The (101) facet of Ru4NbHf5 [P4/mmm, tetragonal] (12.6 Å thin film) was studied in GAM (remark: doubtful: it includes the strain energy of another functional's geometry), where its specific surface energy equals 3.15 J/m2.
Within r2SCAN meta-GGA, the (010) facet of ZnHg3S4 [Cm, monoclinic] (8.1 Å thin film) is found to have a specific surface energy of 0.26 J/m2.